Calculated properties

platinum in Fm-3m, cubic, diffusion of interstitial oxygen, O in 4-fold Pt coordination at the rate-determining saddle point for three-dimensional diffusion | r2SCAN (remark: run without spin, though r2SCAN would give the crystal moments) | shortest O-Pt distance: 1.96 Å | distance of O from the nearest ideal Pt site: 1.57 Å | length of O's hop: 1.97 Å